First-principles data

* D019 MoIr3: DFT (r2SCAN) (remark: doubtful) DOS within ~0.2 eV of EF 0.640 states/eV per atom
* AgAuIn2 (P-3m1): rSCAN DOS within ~0.2 eV of EF 0.403 states/eV per atom, Fermi velocity averaged over the Fermi surface 10.60 10⁵ m/s
* Ti2CoIn (F-43m): DFT (LDA) DOS within ~0.2 eV of EF 0.975 states/eV per atom, Fermi velocity averaged over the Fermi surface 1.406 10⁵ m/s, degree of spin polarisation around EF 82.27 %, maximum atom-resolved spin moment 1.105 μB
* Ta3MoAs4 (C2, no. 5): DFT (r2SCAN) DOS within ~0.2 eV of EF 0.445 states/eV per atom
* Zn2In (Cmcm, no. 63): HSE12 DOS within ~0.2 eV of EF 0.265 states/eV per atom
* Ti4Pt (R-3m, no. 166): hybrid DFT (HSE06) DOS within ~0.2 eV of EF 0.847 states/eV per atom
* TaTi2SiC4 (P3m1), -0.8% uniaxial strain along [0001]: HSEsol DOS within ~0.2 eV of EF 0.198 states/eV per atom, E(ε) − E(0) 0.545 meV atom⁻¹, axial stress under uniaxial loading (tensile positive) -1.770 GPa
* perovskite Ti3AlC, (001) biaxial strain, ε = +1.2%: hybrid DFT (HSE06) DOS within ~0.2 eV of EF 0.445 states/eV per atom, E(ε) − E(0) 5.110 meV atom⁻¹, half-trace of the in-plane stress tensor (compression negative) 4.556 GPa